Calculated properties

tetragonal Cr$_3$GaN (space group P$\bar{4}$m2) was studied in r2SCAN, where its formation energy equals -0.4 eV/atom.

monoclinic K$_2$ZrF$_6$ (space group C2/c) was studied in r2SCAN+rVV10, where its formation energy equals -3.7 eV/atom.